First-principles data

According to r2SCAN+rVV10//rev-vdW-DF2, the reaction Cu(CF2C(O)CHC(CF3)O)(cod)* → Cu(cod)* + CF2C(O)CHC(CF3)O* on Al/Cu-terminated η2-CuAl(001) (axes b < c < a) (cod: 1,5-cyclooctadiene) (remark: this method puts whole depositions too far uphill) has a reaction energy relative to isolated adsorbed species, without coadsorbate interactions of -0.86 eV. According to r2SCAN with a full core hole, an O atom (neighbours In at 2.11 Å (which has 5 O), In at 2.18 Å (5 O), In at 2.19 Å (5 O), In at 2.25 Å (6 O)) in amorphous In-Ga-Zn oxide (In:Ga:Zn = 10:1:1) (defect-free, quenched sample 7, 1 eV broadening, energy scale calibrated to ZnO's measured peak) (remark: such values missed their lab check; a learned potential made the glass) has an E_onset (O K-edge, σ = 0.25 Mb) of 531.38 eV, a center of gravity of the O K-edge absorption from 528 to 548 eV of 538.46 eV, an O K-edge NEXAFS peak position (1st of 3) of 532.9 eV, an O K-edge photoabsorption peak location (no. 2 of 3) of 538.2 eV and an O K-edge XANES peak position (peak 3 of 3) of 539.7 eV. At the harmonic transition-state theory on r2SCAN+rVV10//rev-vdW-DF2 level, the reaction TaH2Cp2* → TaHCp2* + H* on N-terminated ε-TaN(10-11) (remark: the same calculation in rev-vdW-DF2 missed its lab check on barriers; an adsorbate's ring lies on the surface, and has nearly left its metal) shows a log10 k_fwd (s⁻¹) at 200 °C of 11.3, a log10 k_fwd (s⁻¹) at 300 °C of 11.6, a log10 k_fwd (s⁻¹) at 400 °C of 11.9 and a common logarithm of the rate constant of the back reaction in s⁻¹ per site, at 300 °C and unit coverages of 5.3. According to optB88-vdW//rev-vdW-DF2, the reaction HI* → H* + I* on Si-terminated TaSi2(10-12) precovered with 6.5 I per nm² (1.53 nm² cell) (remark: not checked against measurements; the surface itself rearranges; an adsorbed state may be short-lived; the search may have missed a lower arrangement of the layer) has a reaction energy relative to isolated adsorbed species, without coadsorbate interactions of 0.13 eV. According to HSE06-D3(BJ)//r2SCAN+rVV10 with a ωB97M-V cluster correction, the etch step (*O)SiF3 + HF(g) + HF(g) → *OH + HF(g) + SiF4(g) (HF breaking the last Si-O back bond, with a second HF as the proton's relay; once the site has reacted with 2 HF) on a-SiO2 slab carrying 1.4 free OH per nm² of surface (at the Si that starts bonded to F at 1.56, F at 1.57, F at 1.58 and O at 1.59 Å, whose 1.59 Å bond breaks, 1.45 nm² cell) (remark: r2SCAN+rVV10 missed its lab check on barriers; a lower path may exist; one patch of a glass that a learned potential made; one site of one small amorphous model; the barrier may be largely the molecule's release from another site; the surface is metastable, as it has a lower form) has an intrinsic activation barrier (referenced to the adsorbed reactants) of 1.53 eV, a relative TS energy (separated reactants = 0) of 0.33 eV and a reverse activation barrier with respect to the adsorbed final state of 1.27 eV. According to r2SCAN+rVV10, a shorted capacitor of tetragonal (P4mm) PbTiO3 (001) between Pt(001) electrodes (17 cation planes thick, ending in TiO2, fcc Pt strained to fit the film, abrupt single-domain model, with Al in place of all the outermost cations at its top interface, polarized toward the top interface, planes counted from the interface that the polarization points away from) (remark: not checked against measurements) has a polar cation–anion offset (out of plane, cation plane no. 13) of 0.29 Å, a polar cation–anion offset (out of plane, cation plane no. 14) of 0.37 Å, a polar cation–anion offset (out of plane, cation plane no. 15) of 0.29 Å, a polar cation–anion offset (out of plane, cation plane no. 16) of 0.36 Å and a polar cation–anion offset (out of plane, cation plane no. 17) of 0.05 Å. At the r2SCAN-D4//ωB97X-D3(BJ) level, the gas-phase reaction CrO2Cl2 + CH3OH → CrO2(CH3O)Cl + HCl (remark: the same calculation in ωB97M-V missed its lab check on transition metals' reaction enthalpies) shows a ΔHr(T = 298 K) of -13.9 kJ mol⁻¹. According to HSE06 ΔSCF on r2SCAN geometries, a complex of rhenium on the tungsten site and nitrogen on the selenium site (Re_{W}–N_{Se}) in 2H-tungsten(IV) selenide (2H polytype, at the measured lattice, charge 0, atom: N with 2 W at 2.02 Å and 1 Re at 2.03 Å, part of the defect) (remark: such values missed their lab check) has a N 1s XPS chemical shift vs. N on the Se site (q = -1) of 0.59 eV. At the LDA level, a bilayer of boron phosphide on WSSe (S-W-Se from the bottom) in AbA Cb stacking (sites lettered from the bottom, anions in capitals, strained to a common lattice) (remark: not checked against measurements) shows an E − E(AbA Ba) of -25.89 meV per unit cell, a spacing of the atomic planes bounding the van der Waals gap of 3.291 Å, a potential step ΔV (upper minus lower vacuum) of 838.2 mV, an interlayer shear frequency ωS in the rigid-layer model of 29.2 cm⁻¹ and a layer-breathing phonon frequency with the layers treated as rigid of 55.1 cm⁻¹. At the harmonic transition-state theory on r2SCAN+rVV10//rev-vdW-DF2 level, hfac* + NH3* → Hhfac* + NH2* on Rh(100) (Hhfac: hexafluoroacetylacetone (enol), hfac: hexafluoroacetylacetonate) (remark: the same calculation in rev-vdW-DF2 missed its lab check on barriers) shows a common logarithm of the rate constant of the back reaction in s⁻¹ per site, at 300 °C and unit coverages of 5.4. According to r²SCAN, the heterophase boundary joining fcc Al(111) to B20-structured CoSi(001) (listed from the bottom up, matched at 15:5 surface cells, strained by up to 3%, each crystal's close-packed rows turned from the last one's by 3°) (remark: this method missed its lab check; an idealized interface) has an Al/CoSi work of adhesion, Al lower and CoSi upper of 2.10 J/m2. According to G0W0@ωB97X-D3(BJ)//ωB97X-D3(BJ), gaseous CBr3I (name: tribromoiodomethane) (remark: not checked against measurements) has an EB of occupied level 8 (numbered from the HOMO, degenerate levels grouped) of 22.5 eV, an EB of occupied level 9 (numbered from the HOMO, degenerate levels grouped) of 24.9 eV and an EB of occupied level 10 (numbered from the HOMO, degenerate levels grouped) of 27.4 eV. At the ωB97M-V//ωB97X-D3(BJ) level, gaseous CrO(OH)Cl2I (remark: hybrids probably favor this open-shell state too much) shows a ground-state spin multiplicity of 3. According to HSE06, strontium on the zirconium site (Sr_{Zr}) in zirconium orthosilicate (I4_1/amd) (remark: a further charge may be stable) has a q_max (stable charge states) of 0.00 e and a q_min (lowest stable charge state) of -2 e. At the r2SCAN+rVV10 level, the removal of one surface atom as CO2(g) on initially bare 4H-SiC(11-20), after adsorbing 7.5 O per nm² (1.07 nm² cell) (remark: not checked against measurements; a rebuilt layer, which a real surface needn't reach; an upper bound) shows a minimum removal energy over the sites sampled, any ligands coming from the surface of 5.55 eV. According to PBE0-D3(BJ)/SMD//B3LYP-D4, neutral Si–O bond hydrolysis in SiF3–OSiH3 (SiO2 cluster model) in water (6 further explicit waters, in pure water, an alternative to the lowest path found, associative path) (remark: this method missed its lab check; rough, as a constrained structure stands in for a saddle) has a Δ‡G at 25 °C (greatest increase from the reactants or any preceding local minimum) of 33.0 kJ mol⁻¹. According to HSE06, an O atom (bonded to 1 Al at 1.78 Å and 2 Ga at 1.87 to 2.08 Å; 2.1 Å from the defect's centre; 0.4 Å into the amorphous Al2O3 from the interface) at a Ga dangling bond (backed by two As and one O) (charge -1; 0.1 Å into the GaAs from the interface) in a stack of Al2O3/Ga-terminated GaAs(001) (remark: one small model of the interface) has an IAO partial charge on O in the ground state of -0.82 e. According to r²SCAN, a complex of phosphorus on the indium site and oxygen on the phosphorus site (P_{In}–O_{P}) in zinc-blende indium(III) phosphide (charge +1, atom: P with 3 P at 2.25 Å, part of the defect) has a QTAIM atomic charge of P in the ground state of 0.06 e and a shift in the QTAIM atomic charge of P from its value in the defect-free crystal of 0.88 e. According to r2SCAN on HSE06 geometries, a complex of silicon on the gallium site and calcium on the gallium site (Si_{Ga}–Ca_{Ga}) in wurtzite gallium(III) nitride (charge +1, spin 1/2, about C1 symmetry, nucleus: Ga with 4 N at 1.94 to 1.95 Å, 3.38 Å from the atom with the most spin) (remark: the isotropic part lacks core polarization; in a test radical the isotropic part was over 25% off the all-electron value) has a ⁶⁹Ga isotropic hyperfine coupling of -16.8 MHz and a dipolar hyperfine coupling T(⁶⁹Ga) (A∥ = A_iso + 2T) of 0.58 MHz. According to r²SCAN, an O atom (neighbours Ga at 1.84 Å (which has 4 O), Ga at 1.89 Å (5 O), Ga at 1.95 Å (4 O); 3.61 Å from the defect) at an O vacancy with one H 3.6 Å away (charge -1; as H on metal; the missing O was bonded to 1 In and 2 Ga; the metals nearest to the vacant site are In at 1.5 Å, Ga at 1.7 Å, In at 2.5 Å, Ga at 3.0 Å and Ga at 3.3 Å) in amorphous indium gallium oxide with an atomic In:Ga ratio of 1:2 (remark: such values missed their lab check; a learned potential made the glass; metals trap two of the electrons, and in HSE06 such forms are almost never as stable as charge +1) has a C_Q(¹⁷O) of 4.72 MHz and an asymmetry parameter of the nuclear quadrupole interaction of 0.83. At the binary-encounter-Bethe (BEB) theory on G0W0 levels//ωB97X-D3(BJ) level, gaseous ZnH(NMe2) (name: (dimethylamido)hydridozinc) (remark: not checked against measurements) shows an electron energy at the peak of the ionisation cross section of 80 eV. At the rev-vdW-DF2//r2SCAN+rVV10 level, OH adsorbate on fluorinated anatase TiO2(001), σ(terminal F) = 4.7 nm⁻² (coverage 0.78 per nm², intact) (remark: not checked against measurements; the real surface's reconstruction is left out) shows an E_slab+ads − E_slab − E_ads,free of -1.05 eV. At the r2SCAN+rVV10 level, the band of the skeletal bend at CH bonded to two C (the 2nd highest in wavenumber of 3 such; one mode per cell) at the reacting site after the step OH* + aniline → NHPh* + H2O on hydroxylated monoclinic HfO2(-111), with 2.3 terminal OH and 2.3 bridging OH per nm² (1.3 nm² cell) (remark: such values missed their lab check in r2SCAN+rVV10; the product may have lower forms) shows a harmonic wavenumber of 631 cm⁻¹ and a harmonic wavenumber after deuteration (H → D) of 605 cm⁻¹. According to B3LYP-D4/C-PCM, the second intermediate in the aqueous oxidation of the Ga-As bond of Ga(OH)2(H2O)-AsH2 (a cluster model of GaAs) by H2O2 (1 further explicit water, etchant at 1 mol/L, multistep oxidation; at this point: with the bond whole and a new group other than water on the metal) has an interatomic distance r(Ga-As) for the bond to the departing group of 2.499 Å. According to HISS, a Si vacancy near the HfO2/Si(001) interface (0.3 Å into the Si from interface 2, the lower (001) face of Si against HfO2, at a site bonded to 2 O + 2 Si) (remark: one site in one model; shallow levels aren't counted; includes a wider rearrangement of the stack) has an equilibrium charge state at EF = E_VBM of Si of 2 e and a q at EF = E_CBM of Si of 0.00 e. According to ωB97M-V/SMD//B3LYP-D4, the second transition state in the aqueous oxidation of the Si-Ge bond of SiH2-Ge on an edge of a ten-atom cage cut from silicon and capped with H, as on a (100) face, with Si elsewhere (a cluster model of SiGe) by HO2⁻ (3 further explicit waters, etchant at 1 mol/L, multistep oxidation; at this point: Ge-O forms, Si-Ge breaks and O-O breaks) has a Wiberg bond index of the Si–Ge bond to the leaving group of 0.31, an IAO partial charge of the central Si of 0.75 e and a leaving-germanium IAO charge of -0.30 e. At the rev-vdW-DF2 on r2SCAN+rVV10 geometries level, the reaction Si-N + HCl → Si-Cl + H-N of one molecule with one Si-N bond in Si2N2O with an amorphous structure (at one 1.73 Å bond picked for a low transition state, with the attacked Si bonded to 1 O and 3 N, and the leaving N to 3 Si at angles of 93° and 156° to the bond) (remark: the same calculation in r2SCAN+rVV10 missed its lab check on reaction energies; a learned potential made the glass; the attacked bond doesn't fully break) shows a ΔE_rxn (vs. free molecule + empty glass, negative = favourable) of 0.07 eV. At the ωB97M-V//ωB97X-D3(BJ) level, the gas-phase dissociative ionization e⁻ + VCl3(NEt2) → VCl2(NEt2)⁺ + Cl + 2 e⁻ (remark: not checked against measurements) shows a 0 K thermochemical threshold energy of 11.15 eV. According to rev-vdW-DF2, atomic P overlayer on θ-CuAl2(101), Al/Cu-terminated (1.41 nm² cell) (remark: not checked against measurements) has an E_form per adsorbate (mean, 0.7 nm⁻², reference states PH3(g), H2(g)) of -0.80 eV, an E_form per adsorbate (mean, 2.1 nm⁻², reference states PH3(g), H2(g)) of -0.95 eV and an E_form per adsorbate (mean, 4.3 nm⁻², reference states PH3(g), H2(g)) of -0.94 eV. At the r2SCAN+rVV10 level, holmium-doped ZrO2, antipolar orthorhombic phase (Pbca), 6.25% of cation sites doped, 1.56% of oxygen sites vacant as compensation (stress-free, one quasi-random Zr30Ho2O63 cell) (remark: not checked against measurements) shows a smallest of the three pseudocubic lattice parameters of 5.048 Å, a second-longest pseudocubic lattice parameter of 5.112 Å and a pseudocubic long-axis length of 5.272 Å. At the PBE0-D3(BJ)/SMD//B3LYP-D4 level, the Ge(OH)3-GeH3 germanium cluster model with its Ge-Ge bond oxidized by H2O2 and HF in aqueous solution (3 further explicit waters, etchant at 1 mol/L, its parts already together, multistep oxidation) (remark: this method missed its lab check; B3LYP-D4 and ωB97M-V disagree, so the saddle may be misplaced; ωB97M-V's barriers for Ge and SiGe are far above those from measured etch rates) shows a Δ‡G at 25 °C (greatest increase from the reactants or any preceding local minimum) of 122.9 kJ mol⁻¹ and a log10 of the reaction rate per bond in 1/s from the Eyring equation at 25 °C with the preassociated etchant complex at 1 M of -8.7. According to r2SCAN+rVV10 on rescaled r2SCAN geometries, fluorine hopping between interstitial positions in vanadium disilicide (P6_222) (remark: not checked against measurements; reaching this path from the most stable site may cost more) has a migration barrier for 3D diffusion without ZPE correction of 0.58 eV and a migration energy Em for three-dimensional diffusion including r2SCAN ZPE of 0.56 eV.